Computed values

[GGA-PBE] SnGeN2 in Ima2, orthorhombic, +3% (010) biaxial strain: volume = 15.0 Å³/atom
[GGA-PBE] GeSiCSn in Cm, monoclinic, under uniaxial strain of +1% in the [001] direction: volume = 18.9 Å³/atom